{"compound": "rocksalt ScAs", "system": "biaxially strained by -2% in the (001) plane", "method": "PET-OMAD-S (machine-learned potential)", "energy relative to the unstrained cell [meV/atom]": 12.08, "mean in-plane stress, positive in tension [GPa]": -5.131}
{"compound": "T2-MgAl2C2", "system": "biaxially strained by -1.6% in the (11-20) plane", "method": "PET-OMat-S (machine-learned potential)", "energy relative to the unstrained cell [meV/atom]": 5.778, "mean in-plane stress, positive in tension [GPa]": -5.071}
{"compound": "cristobalite-like BPO4", "system": "biaxially strained by +0.5% in the (001) plane", "method": "LDA", "energy relative to the unstrained cell [meV/atom]": 0.132, "mean in-plane stress, positive in tension [GPa]": 0.412}
{"compound": "zinc-blende AlAs", "space_group": "F-43m", "system": "-1% uniaxial strain along [111]", "method": "GFN1-xTB (tight binding)", "energy relative to the unstrained cell [meV/atom]": 0.644, "uniaxial stress, positive in tension [GPa]": -0.959}
{"compound": "cubic Mg2Si", "system": "ε_biax = +1% in the (110) plane, all other strains zero", "method": "LDA", "energy relative to the unstrained cell [meV/atom]": 1.488, "mean in-plane stress, positive in tension [GPa]": 1.434}
{"compound": "AlB2-type ZrB2", "system": "ε_biax = +1% in the (10-10) plane, all other strains zero", "method": "MACE-MPA-0 (machine-learned potential)", "energy relative to the unstrained cell [meV/atom]": 4.179, "mean in-plane stress, positive in tension [GPa]": 6.355}
{"compound": "O3-type NaCoO2", "system": "biaxially strained by +0.5% in the (0001) plane", "method": "PBEsol", "energy relative to the unstrained cell [meV/atom]": 0.450, "mean in-plane stress, positive in tension [GPa]": 1.854}
{"compound": "BeTe", "space_group": "F-43m", "system": "+1.6% biaxial strain in the (001) plane, other dimensions held", "method": "PET-MAD-S 1.6 (machine-learned potential)", "energy relative to the unstrained cell [meV/atom]": 4.654, "mean in-plane stress, positive in tension [GPa]": 1.954}
{"compound": "B2AsSb", "space_group": "P-4m2", "system": "biaxially strained by +2.4% in the (001) plane", "method": "LAK", "energy relative to the unstrained cell [meV/atom]": 14.22, "mean in-plane stress, positive in tension [GPa]": 5.606}
{"compound": "half-Heusler LiZnAs", "system": "biaxially strained by -2% in the (001) plane", "method": "TPSS", "energy relative to the unstrained cell [meV/atom]": 7.901, "mean in-plane stress, positive in tension [GPa]": -2.524}
{"compound": "PtS", "space_group": "P42/mmc", "system": "-2.25% strain applied along the [001] axis", "method": "revTPSS", "energy relative to the unstrained cell [meV/atom]": 5.205, "uniaxial stress, positive in tension [GPa]": -3.962}
{"compound": "antifluorite Li2Se", "system": "+1% strain applied along the [111] axis", "method": "PET-MAD-S 1.6 (machine-learned potential)", "energy relative to the unstrained cell [meV/atom]": 0.429, "uniaxial stress, positive in tension [GPa]": 0.717}
{"compound": "B2 RuGa", "system": "biaxially strained by +2% in the (110) plane", "method": "PET-MAD-S 1.6 (machine-learned potential)", "energy relative to the unstrained cell [meV/atom]": 9.435, "mean in-plane stress, positive in tension [GPa]": 5.359}
{"compound": "B1 LiCl", "system": "biaxially strained by -1.5% in the (110) plane", "method": "PBEsol", "energy relative to the unstrained cell [meV/atom]": 2.053, "mean in-plane stress, positive in tension [GPa]": -1.211}
{"compound": "Ga2AlBN4", "space_group": "P-42m", "system": "biaxially strained by +0.75% in the (001) plane", "method": "PET-OMat-S+D3(BJ) (machine-learned potential)", "energy relative to the unstrained cell [meV/atom]": 1.188, "mean in-plane stress, positive in tension [GPa]": 2.614}
{"compound": "zincblende BP", "space_group": "F-43m", "system": "uniaxial ε_[111] = +2.4%, ε_⊥ = 0", "method": "PET-OMat-S (machine-learned potential)", "energy relative to the unstrained cell [meV/atom]": 7.411, "uniaxial stress, positive in tension [GPa]": 8.382}
{"compound": "ordered Sc0.5In0.5N", "space_group": "P-4m2", "system": "ε_biax = +2% in the (001) plane, all other strains zero", "method": "LDA", "energy relative to the unstrained cell [meV/atom]": 11.44, "mean in-plane stress, positive in tension [GPa]": 6.054}
{"compound": "zincblende ZnSe", "system": "biaxially strained by -0.8% in the (001) plane", "method": "PBE+D3", "energy relative to the unstrained cell [meV/atom]": 0.774, "mean in-plane stress, positive in tension [GPa]": -0.622}
{"compound": "rocksalt KF", "system": "biaxially strained by +1% in the (001) plane", "method": "PBEsol+D3(BJ)", "energy relative to the unstrained cell [meV/atom]": 1.086, "mean in-plane stress, positive in tension [GPa]": 0.923}
{"compound": "B2NAs", "space_group": "P-4m2", "system": "biaxially strained by +2% in the (100) plane", "method": "PBE+D3(BJ)", "energy relative to the unstrained cell [meV/atom]": 11.51, "mean in-plane stress, positive in tension [GPa]": 9.636}
{"compound": "4H-Ag", "space_group": "P63/mmc", "system": "biaxially strained by -3% in the (0001) plane", "method": "PBEsol", "remark": "doubtful", "energy relative to the unstrained cell [meV/atom]": 25.10}
{"compound": "fluorite-type PtGa2", "system": "biaxially strained by -2% in the (110) plane", "method": "PBE", "remark": "doubtful", "energy relative to the unstrained cell [meV/atom]": 5.698}
{"compound": "ZnO", "space_group": "F-43m", "system": "ε_biax = +2% in the (001) plane, all other strains zero", "method": "PET-OMAD-S+D3(BJ) (machine-learned potential)", "energy relative to the unstrained cell [meV/atom]": 8.677, "mean in-plane stress, positive in tension [GPa]": 5.735}
{"compound": "alpha-GeTe", "space_group": "R3m", "system": "biaxially strained by -1.6% in the (0001) plane", "method": "SCAN", "energy relative to the unstrained cell [meV/atom]": 4.542, "mean in-plane stress, positive in tension [GPa]": -1.753}